Q: What does sX-LDA give for MnFe<sub>2</sub>MgN in P4/mmm (+1% biaxial strain parallel to (001))?
A: The calculated band gap is 0.00 eV.

Task: estimate the DFT-HSE06 result for K<sub>2</sub>TiN<sub>2</sub> in P-3m1 (+2.4% biaxial strain parallel to (0001)).
Answer: calculated band gap 0.00 eV